DFT results

Pb (111)/baddeleyite-structured HfO2 (001) was studied in r²SCAN+rVV10 with HSE06 band edges, where its electron barrier equals 1.51 eV.